Calculated properties

When BaPb4SnS6 [C2/m] is calculated with HSE06 hybrid DFT, the ΔHf is -0.82 eV/atom.

We ran HSE12s on Cu3Zn [P-6m2, #187] and found that its electronic density of states near the Fermi level (within about 0.2 eV) is 0.224 states/eV per atom and its average Fermi velocity is 12.08 10⁵ m/s.

We ran r2SCAN+rVV10 on Mg3Zn4S5Se2 [R3m, #160] and found that its ΔHf is -1.21 eV/atom.

When Zn2GeSiN4 [I-4, #82] (under biaxial strain of -3% in the (001) plane) is calculated with DD-RSH-CAM, the calculated band-gap energy is 4.84 eV.

When K6B2Sb2AsP [P1, #1] is calculated with SevenNet-l3i5 (machine-learned potential), the atomic volume is 33.7 Å³ per atom.

When CuHg2AlSe4 [I-42m, #121] is calculated with DFT (PBEsol), the calculated band-gap energy is 0.00 eV.

We ran B3PW91 on GaAlSb2 [P-4m2, #115] and found that its calculated direct band gap is 1.467 eV.

When Sn2Ge4SeTe5 [P3m1] is calculated with rev-vdW-DF2, the ΔHf is -0.22 eV/atom.